## Ba3LaAg4 (P4/mmm)
r²SCAN results
a: 3.999 Å
unit cell dimension c: 16.17 Å

## MoRu6Co3 (P3m1), Au substituting for Ru (site 4 of 6), 16.7% Au
GGA-PBEsol results
a: 2.681 Å
unit cell dimension c: 21.08 Å
average distance from the dopant site to its 12 nearest neighbors: 2.773 Å
volumetric strain based on volume per atom: 3.017 %

## RuAg2Zn5 (C2/m), substitutional Mg on the Zn site (next to 4 Ru and 8 Zn), 1 out of 20
r²SCAN results
a: 5.557 Å
unit cell dimension b: 5.551 Å
unit cell dimension c: 8.074 Å
average distance from the dopant site to its 12 nearest neighbors: 2.739 Å
volumetric strain based on volume per atom: 0.814 %

## Ta2Mo (P-3m1), substitutional Nb on the Ta site (next to 6 Mo and 2 Ta), 1 out of 24
r²SCAN results
a: 4.619 Å
unit cell dimension c: 5.555 Å
average distance from the dopant site to its 8 nearest neighbors: 2.813 Å
volumetric strain based on volume per atom: -0.007 %

## Nb2CN (P-6m2), substitutional As on the N site (site 2 of 2), 1 out of 12
r²SCAN results
a: 3.032 Å
unit cell dimension c: 17.35 Å
average distance from the dopant site to its 6 nearest neighbors: 2.404 Å
volumetric strain based on volume per atom: 2.737 %

## Rb2PdF2Cl2 (Cmmm), substitutional Se on the Cl site, 1 out of 8
HSE06 results
a: 8.401 Å
unit cell dimension b: 10.88 Å
unit cell dimension c: 3.993 Å
mean distance between the dopant and the closest atom: 2.345 Å
volumetric strain based on volume per atom: 0.516 %

## β-CdC2O4, substitutional Si on the C site, with 25% silicon
HSE06 results
a: 5.753 Å
unit cell dimension b: 5.846 Å
unit cell dimension c: 6.120 Å
average distance from the dopant site to its 2 nearest neighbors: 1.581 Å
volumetric strain based on volume per atom: 4.165 %

## Heusler MnCo2Sn
GGA-PBEsol results
a: 5.900 Å
observed: a = 6 Å (L21, 298 K)

## triclinic CuWO4, substitutional Cd on the W site, 1 out of 4
r²SCAN results
remark: not the ground state
a: 4.666 Å
unit cell dimension b: 4.947 Å
unit cell dimension c: 5.942 Å
average distance from the dopant site to its 6 nearest neighbors: 2.300 Å
volumetric strain based on volume per atom: 1.021 %

## LaRu2Ga2 (I4/mmm), Au substituting for Ru, 1 in 10
r²SCAN results
a: 4.440 Å
unit cell dimension c: 9.621 Å
average distance from the dopant site to its 4 nearest neighbors: 2.577 Å
volumetric strain based on volume per atom: 0.723 %

## MgCd5Te6 (R3)
r²SCAN results
a: 8.004 Å
unit cell dimension c: 22.73 Å

## Zr4CoNi (I422)
r²SCAN results
a: 6.384 Å
unit cell dimension c: 5.370 Å